Computed values

amorphous In-Ga-Zn oxide (In:Ga:Zn = 1:2:1), In atom (bonded to 5 O; 2.62 Å from the defect) at an O vacancy holding two H (charge +2; as one H on metal and a hydroxyl; the missing O was bonded to 1 Ga and 3 Zn; nearest metals Zn at 1.8 Å, Zn at 1.9 Å, Zn at 2.1 Å, Ga at 2.4 Å and In at 3.4 Å) by LAK on r²SCAN geometries (remark: such values missed their lab check, which had only other elements; a learned potential made the glass) => ¹¹⁵In quadrupolar coupling constant C_Q 178 MHz
CH3C(CH3)NC(CH3)N adsorbed on the Co/Si termination of CoSi(100) by optB88-vdW//rev-vdW-DF2 (remark: the same calculation in rev-vdW-DF2 missed its lab check) => reaction energy to form it from the gases CH4, NH3 and H2 4.05 eV